Computed values

With r2SCAN on HSE06 geometries, we obtain for the gold–sulfur complex (Au_Si–S_Si) in c-elemental silicon (charge 0, spin 1/2, about Cs symmetry, nucleus: Si with 3 Si at 2.32 to 2.34 Å and 1 Au at 2.35 Å, 2.35 Å from the atom with the most spin) (remark: the isotropic part lacks core polarization) an isotropic ²⁹Si hyperfine coupling a of 22.7 MHz and an axial ²⁹Si hyperfine coupling b (A∥ = a + 2b) of 0.81 MHz.

With DD-PBE0 on HSE06 geometries, we obtain for the boron–scandium complex (B_C–Sc_Si) in 4H-carborundum [P63mc] (4H polytype, charge -1, spin 1/2, on the hexagonal site of C and the quasi-cubic site of Si, about Cs symmetry, nucleus: Si with 3 C at 1.88 to 1.89 Å and 1 B at 1.91 Å, 1.91 Å from the atom with the most spin) (remark: the isotropic part lacks core polarization) an isotropic ²⁹Si hyperfine coupling a of 27.6 MHz and an axial ²⁹Si hyperfine coupling b (A∥ = a + 2b) of -2.29 MHz.

Calculations on the silicon–titanium complex (Si_N–Ti_Si) in β-trisilicon tetranitride (charge +2, spin 3/2, on the N site with 3 Si at a mean 1.74 Å, about Cs symmetry, nucleus: Si with 4 N at 1.72 to 1.79 Å, 3.5 Å from the atom with the most spin, mean of 2 alike) with DD-PBE0 on HSE06 geometries (remark: the ground state is unsure; the isotropic part lacks core polarization) yield an isotropic ²⁹Si hyperfine coupling a of -5.47 MHz and an axial ²⁹Si hyperfine coupling b (A∥ = a + 2b) of -0.48 MHz.

Calculations on the hafnium–copper complex (Hf_Si–Cu_i) in alpha-quartz silicon dioxide [P3221] (charge +2, spin 1/2, about C1 symmetry, nucleus: Si with 4 O at 1.57 to 1.68 Å, 2.77 Å from the atom with the most spin) with DD-PBE0 on HSE06 geometries (remark: the isotropic part lacks core polarization) yield an isotropic ²⁹Si hyperfine coupling a of 2.62 MHz and an axial ²⁹Si hyperfine coupling b (A∥ = a + 2b) of -0.57 MHz.